Formula & Symmetry & Case & Method & Remark & Result \\
\hline
MgSb4Te7 & P-3m1 & neutral Mg vacancy, 48-atom cell, from the pure elements & LDA & doubtful: it includes the strain energy of another functional's geometry & formation energy E_f 2.23 eV \\
NiAu4 (110) surface & I4/m, No. 87 & 4.5 Å film & MACE-MPA-0 (machine-learned potential) & - & specific surface energy 0.97 J m⁻² \\
LaPd2Al4Si & P4/nmm, No. 129 & neutral missing Si atom (v_Si), 32-atom cell & r2SCAN & - & mean radial shift ⟨Δr⟩ of the defect's first neighbours (negative if inward) 0.032 Å; maximum host-atom displacement 0.138 Å \\
IrPtGe2 & P21/m, No. 11 & - & BLYP & - & calculated bandgap 0.00 eV \\